## Te-substituted GaSb (F-43m, Sb-site dopant fraction 6.25%, dopant concentration 1.1×10²¹ cm⁻³), periodic array of neutral dopants, at the undoped r2SCAN+rVV10 lattice, site symmetry -43m
r²SCAN results
remark: not checked against measurements
average distance from Te to its nearest neighbors: 2.733 Å
off-centre displacement of tellurium: 0.00 Å
average nearest-neighbor distance of the replaced atom in the undoped crystal: 2.643 Å